Calculated properties

Within r2SCAN+rVV10, Sc3Si4Bi3 (P21/c) is found to have a ΔE_f of -0.47 eV per atom.

Within r2SCAN+rVV10, K2NaLiNb4O8 (#156) is found to have a ΔE_f of -2.50 eV per atom.